DFT results

[DD-PBE0 on HSE06 geometries] bixbyite indium oxide (space group Ia3̄, no. 206), defect pair of gallium substituting for indium and molybdenum substituting for indium, charge +2, spin 1/2, on the In site with 6 O at a mean 2.19 Å and the In site with 6 O at a mean 2.19 Å, about C1 symmetry, nucleus: In with 6 O at 2.11 to 2.30 Å, 3.37 Å from the atom with the most spin (remark: the isotropic part lacks core polarization): ¹¹⁵In isotropic hyperfine constant = 203 MHz, axial component of the ¹¹⁵In hyperfine tensor, (A∥ − a_iso)/2 = 4.84 MHz
[hybrid DFT (HSE06)] zinc-blende indium phosphide, defect pair of oxygen substituting for phosphorus and oxygen substituting for phosphorus, charge +1, spin 1/2, about Cs symmetry, nucleus: In with 1 O at 2.43 Å and 2 P at 2.62 Å, with the most spin (remark: this charge is never the stable one; the isotropic part lacks core polarization): ¹¹⁵In isotropic hyperfine constant = 4359 MHz, axial component of the ¹¹⁵In hyperfine tensor, (A∥ − a_iso)/2 = 80.8 MHz